formula; symmetry; system; method; calculated minimum direct band gap [eV]
monoclinic Cu2CdSiS3Se; Cm, No. 8; -; r²SCAN-L; 1.038
Y2AuCuSi2; P-6m2; (11-20) surface, 4.2 Å film; PBEsol; 0.338
rhombohedral CaI2; R-3m, No. 166; -; r²SCAN+D3(BJ); 4.574
monoclinic InGa2Te2Se; Cm, No. 8; -; HSE06+D3; 1.776
orthorhombic ordered Ga0.2Al0.8P0.8As0.2 (100); Imm2, No. 44; 7.8 Å thick film; r2SCAN; 1.714
tetragonal K2MgH4 (001); I4/mmm, No. 139; 13.4 Å thick film; HSE06; 3.516
GaSiO3; P-31m; -; r2SCAN; 4.530
AgGaSTe; Cc; -; LDA; 0.372
tetragonal AuAlS2 (101); P42/m, No. 84; 12.5 Å thick film; HSE06; 3.814
trigonal CaMg2AsSb (11-20); P3m1, No. 156; 13.5 Å thick film; MS-PBEl; 1.471
TlCuS; P4/nmm; sheet, 2 layers; HSE06; 1.538
cubic MgCuP (110); F-43m, No. 216; 8.2 Å thick film; optB88-vdW; 0.498